Computed values

an O vacancy with added H near the interface of amorphous La2O3 on amorphous SiO2, 6.1 Å into the amorphous La2O3 from interface 1 by DFT-HSE06 (remark: one site in one model) => net spin moment (charge state +1) 0.00 μB, length of the H atom's shortest bond, to La (charge state +1) 2.536 Å, intrinsic atomic orbital (IAO) charge of the H atom (charge state +1) -0.37 e
single interstitial Y atom in a-Si₂N₂O, defect charge +1, ensemble average over cells by DFT-r2SCAN (remark: a learned potential made the glass; the guest binds to a flaw of the glass in some cells) => net spin moment (at the start of migration) 0.0 μB, distance from Y to its nearest atom (at the start of migration) 2.07 Å, strain energy of the glass (at the start of migration) 6.70 eV
near-interface oxygen interstitial in SiO₂/4H-SiC(112̄0), 1.4 Å into the 4H-SiC from interface 1, bonded to 2 Si at charge +2, bonded to 3 Si at charge -2 by DFT-HSE06 (remark: one site in one model; its rebonding leaves an atom further out short of a bond; the defect moves or rebonds away from this site) => net spin moment (charge state +2) 0.00 μB, length of the O atom's shortest bond, to Si (charge state +2) 1.606 Å, intrinsic atomic orbital (IAO) charge of the O atom (charge state +2) -0.92 e
an O vacancy with added Cl near the interface of orthorhombic HfO2(100) on amorphous SiO2, 0.7 Å into the orthorhombic HfO2 from interface 1 by DFT-HSE06 (remark: one site in one model) => net spin moment (charge state +1) 0.00 μB, length of the Cl atom's shortest bond, to Hf (charge state +1) 2.389 Å, intrinsic atomic orbital (IAO) charge of the Cl atom (charge state +1) -0.13 e
N on O's site near the interface of amorphous HfO2 on amorphous InGa3Zn2O8, 1.9 Å into the amorphous HfO2 from interface 1, at a site bonded to 3 Hf + 1 Zn by DFT-HSE06 (remark: one site in one model) => net spin moment (charge state +1) 0.00 μB, length of the N atom's shortest bond, to O (charge state +1) 1.492 Å, intrinsic atomic orbital (IAO) charge of the N atom (charge state +1) -0.71 e
Re adsorbed on free-standing single-layer 2H-MoS₂ by DFT-HSE06 (remark: the same atoms are lower as another defect; such sites, shapes and spins missed their lab check) => net spin moment (charge +2) 5 μB, distance from the Re atom to its nearest neighbour, S (charge +2) 2.38 Å, height of the Re atom above the sheet's outer atomic plane (charge +2) 1.43 Å, Bader charge of the Re atom (charge +2) 1.02 e, net spin moment (charge +1) 6 μB, distance from the Re atom to its nearest neighbour, S (charge +1) 2.65 Å
Ge vacancy defect near the (001) Ge/SiO₂ interface, Δz = 4.9 Å into Ge from interface 1, site with coordination 4 (all Ge) by DFT-HSE06 (remark: one site in one model) => net spin moment (charge state -2) 0.00 μB, shortest distance across the vacancy, Ge-Ge (charge state -2) 3.08 Å
interstitial oxygen close to the interface between HfO₂ and GaN(0001), interface 2: N-polar GaN (0001̄) vs. amorphous HfO₂, site 4.4 Å inside the HfO₂, bonded to 3 Hf + 1 O when charged 0, to 4 Hf when charged -2 by DFT-HSE06 (remark: one site in one model) => net spin moment (charge state -1) 1 μB, length of the O atom's shortest bond, to Hf (charge state -1) 2.044 Å, intrinsic atomic orbital (IAO) charge of the O atom (charge state -1) -0.64 e, largest Hirshfeld spin of one atom, on O (charge state -1) 0.58 μB
interstitial H near the interface of amorphous Al2O3 on SnO(001), d = 0.2 Å from interface 1 into SnO, 1 O bond(s) for q = +1, 1 Sn bond(s) for q = -1 by HSE06+D3(BJ) (remark: one site in one model) => net spin moment (charge state -1) 0.00 μB, length of the H atom's shortest bond, to Sn (charge state -1) 1.849 Å, intrinsic atomic orbital (IAO) charge of the H atom (charge state -1) -0.24 e
O vacancy with added S near the amorphous SiO₂/amorphous InGaZnO₄ interface, distance from interface 1 into the amorphous InGaZnO₄: 0.8 Å by DFT-HSE06 (remark: one site in one model; the passivant doesn't stay bonded at the defect; its depth differs with its charge) => net spin moment (charge state +6) 0.00 μB, length of the S atom's shortest bond, to O (charge state +6) 1.531 Å, intrinsic atomic orbital (IAO) charge of the S atom (charge state +6) 1.71 e
O interstitial defect in the vicinity of the orthorhombic Hf₀.₅Zr₀.₅O₂(100)/a-SiO₂ interface, 0.1 Å into the orthorhombic Hf0.5Zr0.5O2 from interface 1, bonded to 2 Hf + 1 Zr at charge +1, bonded to 1 Hf + 1 Si + 1 Zr at charge -2 by DFT-HSE06 (remark: one site in one model; the defect moves or rebonds away from this site) => net spin moment (charge state 0) 0.00 μB, length of the O atom's shortest bond, to Hf (charge state 0) 2.041 Å, intrinsic atomic orbital (IAO) charge of the O atom (charge state 0) -0.79 e
H at a regular As–As bond near the interface of Al₂O₃ on In₀.₅Ga₀.₅As(001) with an As-terminated surface, bottom As-terminated (001) In₀.₅Ga₀.₅As/Al₂O₃ interface #2, site 1.2 Å into In₀.₅Ga₀.₅As by DFT-HSE06 (remark: one site in one model) => net spin moment (charge state -1) 0.00 μB, length of the H atom's shortest bond, to As (charge state -1) 1.516 Å, intrinsic atomic orbital (IAO) charge of the H atom (charge state -1) -0.01 e
interstitial silver impurity in amorphous hydrogenated silicon-rich nitride (SiN:H, 13% H), charge state q = +2, lowest-energy site per supercell, averaged over supercells by DFT-r2SCAN (remark: the glass is a bond-switching model; charge or spin leaves the guest in some cells) => net spin moment 1 μB
C on O's site with added H near the interface of amorphous Al2O3 on β-Ga2O3(-201), interface 1, 0.8 Å deep in β-Ga₂O₃ by DFT-HSE06 (remark: one site in one model) => net spin moment (charge state 0) 1 μB, largest Hirshfeld spin of one atom, on C (charge state 0) 0.56 μB
one NO molecule on free-standing nanoporous graphene (one C6 ring removed, 6 pore-edge C atoms replaced by O), activated complex for permeation by HSE06-D3(BJ) on r2SCAN+rVV10 geometries => net spin moment 1 μB
isolated Cl atom on a free-standing pristine graphene sheet, as landed by r2SCAN+rVV10 (remark: the spin state depends on the k-mesh) => net spin moment 0.75 μB